First-principles data

Crystal	Space group	System	Functional	Electron affinity [eV]
Ag2F5	P-1	(001) surface, ending in F over F and 2 Ag, from the bulk band edges	r²SCAN	7.54
(100)-oriented MgNiO2 surface	#141	MgNiO2-terminated, with MgNiO2 beneath, from the bulk band edges	HSE06	0.75
(101)-oriented chalcopyrite CuFeS2 surface	-	S-terminated, with Fe, S and Fe beneath, from the bulk band edges	r²SCAN	5.69
LaMoO4	C2/c	(010) surface, ending in 2 O over La, from the bulk band edges	r2SCAN+U	4.02
(30-1)-oriented ordered Cd0.5Zn0.5Te surface	#8	terminated by CdTe (out of CdZnTe2), with CdZnTe2 beneath, from the bulk band edges	r2SCAN+rVV10	3.99
(203)-oriented K6Pb2O5 surface	#2	PbO-terminated, with K12Pb2O8 beneath, from the bulk band edges	HSE06	0.54
(110)-oriented Cu2GaBSe4 surface	#82	CuBSe2-terminated, with Se beneath, from the bulk band edges	HSE06	3.61
(112)-oriented CuAu-ordered CuAlS2 surface	-	CuAlS2-terminated, with CuAlS2 beneath, from the bulk band edges	HSE06	3.42